Computed values

At the DFT (r2SCAN) level, orthorhombic CrS4ScZn [Imma, #74] (for T = 600 K) shows a cubic forces at classical thermal displacements percent of harmonic of 25, a four phonon percent of heat carrying phonons scattering of 11 and a tunnelling percent of conductivity of 6.
According to r2SCAN+U+rVV10, monoclinic Cl7CsTi2 [P2/c, #13] (for T = 300 K) has a cubic forces at classical thermal displacements percent of harmonic of 21, a four phonon percent of heat carrying phonons scattering of 13 and a tunnelling percent of conductivity of 17.
According to DFT (r2SCAN), monoclinic NbP2O7 (niobium pyrophosphate) [P2_1, #4] (for T = 600 K) has a cubic forces at classical thermal displacements percent of harmonic of 19, a four phonon percent of heat carrying phonons scattering of 35 and a tunnelling percent of conductivity of 41.
At the r2SCAN+rVV10 level, rhombohedral AcNaPo2 [R-3m, #166] (for T = 300 K) shows a cubic forces at classical thermal displacements percent of harmonic of 24, a four phonon percent of heat carrying phonons scattering of 15 and a tunnelling percent of conductivity of 3.
At the r2SCAN+rVV10 level, tetragonal ordered Mg0.5Zn0.5Se [P-4m2, #115] (for T = 600 K) shows a cubic forces at classical thermal displacements percent of harmonic of 29, a four phonon percent of heat carrying phonons scattering of 29 and a tunnelling percent of conductivity of 2.
At the DFT (r2SCAN) level, tetragonal lead titanate [P4mm, #99] (for T = 600 K) shows a cubic forces at classical thermal displacements percent of harmonic of 21, a four phonon percent of heat carrying phonons scattering of 24 and a tunnelling percent of conductivity of 20.
At the r2SCAN+U level, double perovskite CoNbO6Sr2 [Fm-3m, #225] (for T = 300 K) shows a cubic forces at classical thermal displacements percent of harmonic of 13, a four phonon percent of heat carrying phonons scattering of 20 and a tunnelling percent of conductivity of 7.
According to DFT (r2SCAN), tetragonal NdOCl (neodymium oxychloride) [P4/nmm, #129] (for T = 300 K) has a cubic forces at classical thermal displacements percent of harmonic of 14, a four phonon percent of heat carrying phonons scattering of 10 and a tunnelling percent of conductivity of 2.
At the r2SCAN+U level, ZnMnIrO6 [P-31c] (at 300 K) shows a cubic forces at classical thermal displacements percent of harmonic of 13, a four phonon percent of heat carrying phonons scattering of 8 and a tunnelling percent of conductivity of 3.
According to DFT (r2SCAN), trigonal CCa2F2N2 [P-3m1, #164] (for T = 300 K) has a cubic forces at classical thermal displacements percent of harmonic of 17, a four phonon percent of heat carrying phonons scattering of 24 and a tunnelling percent of conductivity of 5.
According to r2SCAN+rVV10, cubic As2Ca4Te [Fd-3m, #227] (for T = 300 K) has a cubic forces at classical thermal displacements percent of harmonic of 21, a four phonon percent of heat carrying phonons scattering of 5 and a tunnelling percent of conductivity of 7.
According to DFT (r2SCAN), Mg6Sn2Ge [Immm] (at 600 K) has a cubic forces at classical thermal displacements percent of harmonic of 29, a four phonon percent of heat carrying phonons scattering of 10 and a tunnelling percent of conductivity of 11.
According to r2SCAN+rVV10, orthorhombic ordered Ba0.75Sr0.25Te [Cmmm, #65] (for T = 600 K) has a cubic forces at classical thermal displacements percent of harmonic of 29, a four phonon percent of heat carrying phonons scattering of 22 and a tunnelling percent of conductivity of 8.
At the DFT (r2SCAN) level, A-gadolinium oxide (for T = 600 K) shows a cubic forces at classical thermal displacements percent of harmonic of 22, a four phonon percent of heat carrying phonons scattering of 21 and a tunnelling percent of conductivity of 16.
According to r2SCAN+U, brownmillerite Ca2Cr2O5 (for T = 600 K) has a cubic forces at classical thermal displacements percent of harmonic of 22, a four phonon percent of heat carrying phonons scattering of 21 and a tunnelling percent of conductivity of 41.
According to r2SCAN+U, MgFeGaO4 [Imma] (at 300 K) has a cubic forces at classical thermal displacements percent of harmonic of 15, a four phonon percent of heat carrying phonons scattering of 3 and a tunnelling percent of conductivity of 2.
At the DFT (r2SCAN) level, monoclinic CaZnSiO4·H2O [Cc, #9] (for T = 300 K) shows a cubic forces at classical thermal displacements percent of harmonic of 16, a four phonon percent of heat carrying phonons scattering of 8 and a tunnelling percent of conductivity of 8.
At the DFT (r2SCAN) level, Ca3C3Se [P1] (at 600 K) shows a cubic forces at classical thermal displacements percent of harmonic of 23, a four phonon percent of heat carrying phonons scattering of 23 and a tunnelling percent of conductivity of 26.
According to r2SCAN+U, monoclinic AlMnO5P [P2_1/c, #14] (for T = 600 K) has a cubic forces at classical thermal displacements percent of harmonic of 19, a four phonon percent of heat carrying phonons scattering of 21 and a tunnelling percent of conductivity of 25.
According to DFT (r2SCAN), Ca2SnO4 [Pbam] (at 600 K) has a cubic forces at classical thermal displacements percent of harmonic of 23, a four phonon percent of heat carrying phonons scattering of 11 and a tunnelling percent of conductivity of 10.
At the DFT (r2SCAN) level, tetragonal MgNi2Sb2Zr [I-42d, #122] (for T = 300 K) shows a cubic forces at classical thermal displacements percent of harmonic of 14, a four phonon percent of heat carrying phonons scattering of 3 and a tunnelling percent of conductivity of 3.
At the DFT (r2SCAN) level, Li2AgSbS4 [I-4] (at 300 K) shows a cubic forces at classical thermal displacements percent of harmonic of 22, a four phonon percent of heat carrying phonons scattering of 21 and a tunnelling percent of conductivity of 8.
At the DFT (r2SCAN) level, tetragonal Ge3NiP4 [I-42m, #121] (for T = 300 K) shows a cubic forces at classical thermal displacements percent of harmonic of 16, a four phonon percent of heat carrying phonons scattering of 7 and a tunnelling percent of conductivity of 0.00.
According to DFT (r2SCAN), Lu4Zr3O12 [P-1] (at 600 K) has a cubic forces at classical thermal displacements percent of harmonic of 19, a four phonon percent of heat carrying phonons scattering of 13 and a tunnelling percent of conductivity of 27.